Computed values

ZrSnN2Cl2 (space group C2/m)
functional: PBE+D3(BJ)
direction-averaged hole mass m_h (harmonic mean): 1.615 mₑ